First-principles data

transition-state theory on RPBE with r²SCAN+rVV10's prefactor run on a single Ru adatom on Mo(110) with In in a quarter of its top layer (remark: not checked against measurements; the added element's arrangement is assumed) finished: hop frequency per pathway in the easiest direction at 25 °C = 1.7e-12 s⁻¹, hop frequency per pathway in the easiest direction at 100 °C = 1.1e-07 s⁻¹, hop frequency per pathway in the easiest direction at 250 °C = 0.035 s⁻¹, hop frequency per pathway in the easiest direction at 400 °C = 40 s⁻¹
r²SCAN + SOC + Boltzmann transport with a constant mean free path run on ScAuAl [P-62c], r2SCAN structure (remark: the same calculation in r2SCAN missed its lab check; so anisotropic that a polycrystal's value can lie far from the mean) finished: ordinary Hall coefficient for B ∥ a and ωcτ ≪ 1 at 295 K (RH < 0 for electrons) = 2.20 ×10⁻¹⁰ m³/C, 295 K low-field ordinary Hall coefficient (B along c, electrons negative, holes positive) = 32.8 ×10⁻¹⁰ m³/C, ordinary Hall effect (OHE) coefficient averaged over orientations at 295 K (weak field, negative for electrons) = 12.4 ×10⁻¹⁰ m³/C
CCSD(T)//ωB97X-D3(BJ) run on the gas-phase dissociative ionization e⁻ + Sn(SiH3)4 → Sn(SiH3)3⁺ + SiH3 + 2 e⁻ (remark: not checked against measurements) finished: thermochemical threshold at 0 K = 9.56 eV
HSE06 run on elemental silicon, pair made of the vacancy and Li at an interstitial site, charge +1, spin 1, about Cs symmetry, nucleus: Si with 3 Si at 2.35 to 2.36 Å, 3.97 Å from the atom with the most spin (remark: rough, as it's sensitive to the k-mesh; the isotropic part lacks core polarization) finished: weakest principal silicon-29 hyperfine coupling = 8.45 MHz, ²⁹Si hyperfine parameter A2 (principal values ordered by magnitude) = 8.45 MHz, ²⁹Si HF tensor principal value Aii (largest in magnitude) = 38.9 MHz
LAK + Boltzmann transport with a constant mean free path run on hcp hafnium metal, crystal structure from r2SCAN (remark: not checked against measurements) finished: transverse orbital magnetoresistance Δρ/ρ at Bλ = 100 T nm (averaged over three axes) = 0.28 %, transverse orbital magnetoresistance Δρ/ρ at Bλ = 1000 T nm (averaged over three axes) = 17 %, longitudinal Lorentz-force magnetoresistance Δρ/ρ0 (three-axis mean, B × mean free path = 100 T nm) = 0.049 %, longitudinal Lorentz-force magnetoresistance Δρ/ρ0 (three-axis mean, B × mean free path = 1000 T nm) = 1.2 %
LAK on r²SCAN geometries run on amorphous indium gallium zinc oxide with an atomic ratio of In:Ga:Zn = 2:2:1, Ga atom (bonded to 5 O; 2.95 Å from the defect) at interstitial H (charge +1; as a hydroxyl; nearest metals Ga at 2.4 Å, In at 2.5 Å, Ga at 2.5 Å, Zn at 2.6 Å and Ga at 2.9 Å) (remark: such values missed their lab check; a learned potential made the glass) finished: ⁷¹Ga C_Q = 16.8 MHz
r²SCAN ΔSCF on r²SCAN+rVV10 geometries run on bare m-HfO2(-111) surface, C atom (bonded to 3 H and C) of intact adsorbed EtSH, areal coverage of 0.76 per square nanometer (remark: its lab check passed, but had no case like this; at best metastable, as a reacted form is lower) finished: BE(C 1s) relative to E_vac of the surface prior to adsorption (single-line experimental calibration) = 290.22 eV
B2GP-PLYP-D3(BJ)//ωB97X-D3(BJ) run on the gas-phase dissociative electron attachment e⁻ + Rh(hfac)(CO) → Rh(CO)⁻ + hfac, hfac: hexafluoroacetylacetonato (remark: not checked against measurements) finished: thermochemical threshold at 0 K = 2.19 eV
detailed balance with unit sticking on r²SCAN+rVV10//rev-vdW-DF2 run on SiH2Cl2 adsorbed on the Ni/Si-terminated NiSi(111) surface (remark: the same calculation in rev-vdW-DF2 missed its lab check on binding energies) finished: log10 of the desorption rate constant in s⁻¹ at 200 °C = 11.8, log10 of the desorption rate constant in s⁻¹ at 300 °C = 12.3, log10 of the desorption rate constant in s⁻¹ at 400 °C = 12.7
r2SCAN run on amorphous In-Ga-Zn oxide (In:Ga:Zn = 1:2:1), Ga atom (bonded to 5 O; 3.67 Å from the defect) at an O vacancy holding two H (charge 0; as two H on metals; the missing O was bonded to 3 In; nearest metals In at 2.1 Å, In at 2.1 Å, In at 2.1 Å, Ga at 3.2 Å and Zn at 3.7 Å) (remark: not checked against measurements; a learned potential made the glass; with the core hole its sign may differ) finished: Ga 1s binding energy shift without final-state effects, relative to the Ga average in the defect-free film = 0.26 eV, initial-state chemical shift of the Ga 1s XPS binding energy from the same atom's defect-free value = 0.02 eV
HSE06 on r²SCAN geometries run on amorphous InGaZnO4 of low density (4.75 g/cm³), O atom (bonded to 1 In, 2 Ga and 1 Zn; to 1 In and 2 Ga without the defect; 2.77 Å from the defect) at an O vacancy holding two H (charge +2; as one H on metal and a hydroxyl; the missing O was bonded to 2 In, 1 Ga and 1 Zn; nearest metals Zn at 2.0 Å, Ga at 2.1 Å, In at 2.6 Å, In at 2.7 Å and Ga at 3.3 Å) (remark: such values missed their lab check; a learned potential made the glass) finished: C_Q (e²qQ/h) of ¹⁷O = 3.44 MHz
PBEsol run on wurtzite AlN with 33.3% La on the cation sublattice, (0001) film, 0% biaxial strain, one Al32La16N48 SQS (remark: the same calculation in HSE06 missed its lab check) finished: calculated E_gap (counting any defect levels) = 1.72 eV
rev-vdW-DF2//r²SCAN+rVV10 run on Cl/Si(001)-(2×1), reaction Ge (second layer) + Si (top layer) → Ge (top layer) + Si (second layer) (direct exchange between the top two layers; the two bonded atoms swap places directly, with no adatom or vacancy to help), 2.36 nm² surface cell (remark: not checked against measurements) finished: ΔE_rxn = 0.31 eV
a collision-limit estimate on ωB97M-V//PBE0-D3(BJ) run on the gas-phase reaction SnH3(OMe) → SnH2(OMe) + H (remark: not checked against measurements) finished: log10 k∞ (s⁻¹), upper bound, 200 °C = -17.1, log10 k∞ (s⁻¹), upper bound, 300 °C = -11.2, log10 k∞ (s⁻¹), upper bound, 400 °C = -7.0
transition-state theory on r²SCAN+rVV10 run on methylated amorphous SiO2 (a model of SiOCH), with 2.8 Si-CH3 and 1.4 OH per nm², reaction O-H* + Ru(dmpd)2 → O-Ru(dmpd)* + Hdmpd (Ru(dmpd)2 = bis(2,4-dimethylpentadienyl)ruthenium), 1.45 nm² cell, gas at 10 Pa (remark: this method missed its lab check on sticking probabilities; one patch of a glass that a learned potential made; the saddle may be that of another motion; the slab may have a lower form) finished: log10 of the net turnover frequency in s⁻¹ at 150 °C, neglecting competing reactions = -6.6, log10 of the net turnover frequency in s⁻¹ at 250 °C, neglecting competing reactions = -5.3, log10 of the net turnover frequency in s⁻¹ at 350 °C, neglecting competing reactions = -4.6, log10 of the net turnover frequency in s⁻¹ at 450 °C, neglecting competing reactions = -4.0
r²SCAN+rVV10 run on polar orthorhombic (Pca21) HfO2 with Mo on 6.25% of the cation sites and compensating vacancies on 3.12% of the cation sites, stress-free, one quasi-random Hf29Mo2O64 cell finished: ECN of Mo = 5.5, average length of bonds to Mo = 1.922 angstrom, ECN of Hf = 6.7, average length of bonds to Hf = 2.126 angstrom, ECN of O = 3.2, average length of bonds to O = 2.104 angstrom
LAK + Boltzmann transport with a constant mean free path run on FeB-type TiSi [Pnma], r2SCAN structure, axes b < c < a (remark: the same calculation in r2SCAN missed its lab check; a component's sign depends on the scattering that is assumed) finished: ordinary Hall coefficient for B ∥ a and ωcτ ≪ 1 at 295 K (RH < 0 for electrons) = -8.46 ×10⁻¹⁰ m³/C, ordinary Hall coefficient for B ∥ b and ωcτ ≪ 1 at 295 K (RH < 0 for electrons) = -22.3 ×10⁻¹⁰ m³/C, 295 K low-field ordinary Hall coefficient (B along c, electrons negative, holes positive) = 0.231 ×10⁻¹⁰ m³/C, ordinary Hall effect (OHE) coefficient averaged over orientations at 295 K (weak field, negative for electrons) = -10.2 ×10⁻¹⁰ m³/C
r2SCAN run on amorphous indium gallium zinc oxide with an atomic ratio of In:Ga:Zn = 2:1:1, O atom (bonded to 1 Ga and 2 Zn; 3.38 Å from the defect) at an O vacancy holding two H (charge 0; as two H on metals; the missing O was bonded to 2 Ga and 1 Zn; nearest metals Ga at 1.9 Å, Zn at 1.9 Å, Ga at 2.2 Å, Ga at 2.8 Å and In at 3.6 Å) (remark: not checked against measurements; a learned potential made the glass; includes a lasting rearrangement of the glass; with the core hole its sign may differ) finished: O 1s binding energy shift without final-state effects, relative to the O average in the defect-free film = -0.22 eV, initial-state chemical shift of the O 1s XPS binding energy from the same atom's defect-free value = 0.31 eV
rev-vdW-DF2 run on the reaction SiF3* → SiF2* + F* on Si-terminated TaSi2(10-12) (remark: this method missed its lab check; the top lies below the separated reactants or products) finished: barrier height from the adsorbed reactant to the transition state = 0.22 eV
HSE06 run on β-trisilicon tetranitride, substitutional Fe on the Si site, charge -1, spin 5/2, about Cs symmetry, nucleus: Si with 4 N at 1.68 to 1.74 Å, 3.07 Å from the atom with the most spin finished: N↑ − N↓ in the atom's Voronoi cell = 0.013 electrons, Ns↑ − Ns↓ in the atom's PAW sphere = 0.001 electrons, p-projected spin magnetization within the atom's PAW sphere = 0.004 electrons, d-orbital spin population in the atom's PAW sphere = 0.005 electrons
r2SCAN run on amorphous indium gallium zinc oxide with an atomic ratio of In:Ga:Zn = 4:2:3, In atom (bonded to 6 O; 3.75 Å from the defect) at interstitial H (charge -1; as a hydroxyl; nearest metals Ga at 2.4 Å, Zn at 2.6 Å, Zn at 2.8 Å, In at 2.9 Å and Ga at 3.0 Å) (remark: such values missed their lab check, which had only other elements; a learned potential made the glass; metals trap two of the electrons, and in HSE06 such forms are almost never as stable as charge +1) finished: indium-115 quadrupolar coupling C_Q = 152 MHz, asymmetry parameter of the nuclear quadrupole interaction = 0.84
ωB97M-V//PBE0-D3(BJ) in PySCF run on gas-phase reaction TeMeEt → TeMe + Et (remark: spin-orbit coupling is treated only roughly) finished: enthalpy of bond dissociation at 298 K = 206.2 kJ/mol
ωB97X-D3(BJ) run on transition state of the gas-phase oxidative addition Pt(acac)2 + SiH4 → PtH(SiH3)(acac)2, singlet path; acac: acetylacetonate finished: breaking Si–H bond length = 1.55 angstrom, Mayer bond order (MBO) of the Si–H bond being broken = 0.77, incipient Pt–Si bond distance = 2.63 angstrom, MBO(Pt···Si) for the bond being formed = 0.37, incipient Pt–H bond distance = 1.90 angstrom, MBO(Pt···H) for the bond being formed = 0.21
r²SCAN+rVV10 run on rs-AlN with 8.33 cation% B, 0 GPa, Al44B4N48 quasirandom supercell, single configuration (remark: this method missed its lab check) finished: energy difference from the wurtzite phase, E − E_wurtzite = 378.7 meV per formula unit
PBEsol on HSE06 geometries run on Si(001) with an overlayer of Si3N4, model's only N atom bonded to four Si in the amorphous Si3N4 in a stack (remark: atoms' shifts narrowly missed their lab check; one small model of the interface) finished: N 1s binding energy shift without final-state screening, with zero at the mean line inside the amorphous Si3N4 film = 1.75 eV
HSE06 run on polar orthorhombic (space group No. 29) HfO2 co-substituted with La (6.25% of cation sites) and Y (6.25% of cation sites) plus compensating O-site vacancies (3.12% of O sites), zero external stress, one Hf28La2Y2O62 SQS supercell, one domain, index 1 for the long axis and 3 for the polar axis, pointing along P relative to fluorite (remark: not checked against measurements) finished: piezoelectric stress constant e33 = -0.76 C/m², piezoelectric stress constant e31 = -0.45 C/m², piezoelectric stress constant e32 = -0.97 C/m², piezoelectric stress constant e15 = -0.03 C/m², piezoelectric stress constant e24 = 0.72 C/m²
LAK run on hexagonal B2Ni7Y3 [P6_3/mmc], crystal structure from r2SCAN finished: ρ₀λ product along a (constant mean free path approximation) = 21.6 ×10⁻¹⁶ Ω m², ρ₀λ product along c (constant mean free path approximation) = 15.6 ×10⁻¹⁶ Ω m², ρλ (constant λ, from direction-averaged σ) = 19.1 ×10⁻¹⁶ Ω m²
r²SCAN+rVV10 run on clean W(110), reaction ZrCp(NMe2)3 → C11H22N3Zr* + H* (by C-H scission; ZrCp(NMe2)3 = (cyclopentadienyl)tris(dimethylamido)zirconium) at a full inhibitor layer of aniline (bound by aniline → C6H6N* + ½ H2; 2.0 per nm²), 1.48 nm² supercell finished: Bader partial charge on the reacting W atom in the transition-state structure = 0.23 e, Bader partial charge on the reacting C atom in the transition-state structure = -0.33 e, Bader partial charge on the reacting H atom in the transition-state structure = -0.10 e
B2GP-PLYP-D3(BJ)//ωB97X-D3(BJ) run on dissociation of an isolated RuCl2 molecule into RuCl and Cl⁻ upon capture of a free electron (remark: not checked against measurements) finished: thermochemical threshold at 0 K = 0.41 eV
RPBE//rev-vdW-DF2 run on SiF3I_ad → SiF2I_ad + F_ad on PtSi (011) (Si-terminated, axes b < a < c) (remark: further bonds break past the saddle) finished: Ea,app (from the gas-phase reactant) = 1.22 eV
r2SCAN run on amorphous Ga-Zn oxide (Ga:Zn = 2:1), Ga atom (neighbours O at 1.81, 1.85, 1.88 and 1.88 Å; nearest metal Ga at 3.01 Å; 4.17 Å from the defect) at an O vacancy (charge +1; the missing O was bonded to 2 Ga and 1 Zn; nearest metals Ga at 1.5 Å, Zn at 2.3 Å, Ga at 2.4 Å, Ga at 3.0 Å and Ga at 3.1 Å) (remark: not checked against measurements; a learned potential made the glass; this method's Ga and In couplings were 30 to 70% too small in two measured radicals; the isotropic part lacks core polarization; this form is never the stable one in HSE06) finished: ⁶⁹Ga Fermi-contact hyperfine constant = 51.0 MHz, smallest-magnitude ⁶⁹Ga A-tensor principal value = 47.9 MHz, ⁶⁹Ga hyperfine principal value (intermediate in magnitude) = 48.6 MHz, principal ⁶⁹Ga HFCC (largest in magnitude) = 56.6 MHz
RPBE on r²SCAN+rVV10 geometries run on MFM capacitor at V = 0 (film: Pca21 Hf0.5Zr0.5O2 (001), both electrodes: Ir (111)), 8-cation-layer film, cation-ordered, fcc Ir electrodes strained to the film's lattice, monodomain, sharp interfaces, polarization referenced to the cubic fluorite phase (remark: not checked against measurements; the electrode is strained by up to 6.7%) finished: out-of-plane electric field E_film (negative if opposed to the polarization P) = 0.6 MV/cm